Compound  Case  Theory  Remark  Minimum energy thermochemically required for the reaction at 0 K [eV]
gas-phase ion-pair formation e⁻ + CuCp(NCMe) → CuCp⁻ + MeCN⁺ + e⁻  NCMe: acetonitrile  B2GP-PLYP-D3(BJ)//ωB97X-D3(BJ)  not checked against measurements; a structure keeps a stray imaginary mode  12.90
electron-induced dipolar dissociation of gaseous CoHCl into H⁻ and CoCl⁺  -  PBE0-D3(BJ)//ωB97X-D3(BJ)  not checked against measurements  10.66
gas-phase dissociative electron attachment e⁻ + AsCl2(OtBu) → AsCl(OtBu)⁻ + Cl  -  PBE0-D3(BJ)//ωB97X-D3(BJ)  not checked against measurements  2.03
the gas-phase dissociative electron attachment e⁻ + Mo(SiMe3)F5 → MoF5 + SiMe3⁻  -  ωB97M-V//ωB97X-D3(BJ)  not checked against measurements; the neutral has a lower form  0.65
gas-phase DEA pathway from MoOCl(OH) to the fragment anion OH⁻ and its neutral counterpart MoOCl  -  ωB97M-V//ωB97X-D3(BJ)  not checked against measurements  2.86
gas-phase dissociative ionization e⁻ + SeMe(NHMe) → SeMe⁺ + NHMe + 2 e⁻  -  r2SCAN-D4//ωB97X-D3(BJ)  not checked against measurements  10.84
the gas-phase dissociative ionization e⁻ + TiCl2(NH2) → TiCl2 + NH2⁺ + 2 e⁻  -  r2SCAN-D4//ωB97X-D3(BJ)  not checked against measurements  15.00
gas-phase dissociative electron attachment e⁻ + MoO2Cl(NEtMe) → MoOCl(NEtMe)⁻ + O  -  ωB97M-V//ωB97X-D3(BJ)  not checked against measurements  4.85
electron-induced dipolar dissociation of gaseous GeH₃(SiH₃) into H⁻ and GeH₂(SiH₃)⁺  -  r2SCAN-D4//ωB97X-D3(BJ)  not checked against measurements  10.33
electron-attachment-induced cleavage of vapor-phase MoF₃ into neutral MoF₂ and the atomic fluorine anion  -  B2GP-PLYP-D3(BJ)//ωB97X-D3(BJ)  not checked against measurements  2.07
formation of the Sc(OH)⁺/OH⁻ ion pair in electron collisions with free Sc(OH)₂ molecules  -  r2SCAN-D4//ωB97X-D3(BJ)  not checked against measurements  9.73
dissociative ionization of gaseous CFBr₂ into CBr₂ + F⁺ + 2 e⁻ by electron impact  -  r2SCAN-D4//ωB97X-D3(BJ)  not checked against measurements  21.93
the gas-phase dissociative electron attachment e⁻ + IrCp(CO)(py) → Ir(CO)(py) + Cp⁻  py: pyridine  B2GP-PLYP-D3(BJ)//ωB97X-D3(BJ)  not checked against measurements  1.46
gas-phase dissociative ionization e⁻ + GeMe3(NC4H8) → GeMe2(NC4H8) + CH3⁺ + 2 e⁻  ligand: pyrrolidino  ωB97M-V//ωB97X-D3(BJ)  not checked against measurements  13.05
gas-phase dipolar dissociation e⁻ + TiH → Ti⁺ + H⁻ + e⁻  -  B2GP-PLYP-D3(BJ)//ωB97X-D3(BJ)  not checked against measurements  8.41
gas-phase dissociative ionization e⁻ + In(NMe2)3 → In(NMe2)2⁺ + NMe2 + 2 e⁻  -  r2SCAN-D4//ωB97X-D3(BJ)  not checked against measurements; a ground state's spin is unsure  8.44
gas-phase dissociative electron attachment e⁻ + GaMe2(CH2SiMe3) → GaMe2 + CH2SiMe3⁻  -  PBE0-D3(BJ)//ωB97X-D3(BJ)  not checked against measurements  2.48
the gas-phase ion-pair formation e⁻ + AlF3(thf) → AlF3⁻ + THF⁺ + e⁻  thf: tetrahydrofuran  B2GP-PLYP-D3(BJ)//ωB97X-D3(BJ)  not checked against measurements  10.10
gas-phase dipolar dissociation e⁻ + SnO → Sn⁺ + O⁻ + e⁻  -  B2GP-PLYP-D3(BJ)//ωB97X-D3(BJ)  not checked against measurements  11.20
the gas-phase dissociative ionization e⁻ + PhEt → C8H9⁺ (SMILES C[CH]c1ccccc1) + H + 2 e⁻  parent molecule: ethylbenzene  CCSD(T)//ωB97X-D3(BJ)  -  10.55
gas-phase dissociative ionization e⁻ + PH2(SiMe3) → PH2 + SiMe3⁺ + 2 e⁻  -  B2GP-PLYP-D3(BJ)//ωB97X-D3(BJ)  not checked against measurements  9.33
gas-phase dissociative ionization e⁻ + GeMe3(NCO) → GeMe2(NCO)⁺ + CH3 + 2 e⁻  -  PBE0-D3(BJ)//ωB97X-D3(BJ)  not checked against measurements  10.14
gas-phase electron-impact dissociative ionization NbCl + e⁻ → Cl⁺ + Nb + 2e⁻  -  B2GP-PLYP-D3(BJ)//ωB97X-D3(BJ)  not checked against measurements  17.46
gas-phase dissociative ionization e⁻ + Ni(OMe) → Ni + OCH3⁺ (rearranged) + 2 e⁻  -  PBE0-D3(BJ)//ωB97X-D3(BJ)  not checked against measurements; the double hybrid and the other functionals disagree  9.93